Computed values

TiNF (titanium nitride fluoride) in Pmmn, #59; r2SCAN meta-GGA; electronic permittivity 7.73
K2Zr3OF12 in R-3m, #166; r2SCAN meta-GGA; electronic permittivity 2.49; lowest optical vibration 56 cm⁻¹; highest vibration at Γ, with the longitudinal shift 688 cm⁻¹; polar coupling factor 1/ε∞ − 1/ε0 0.300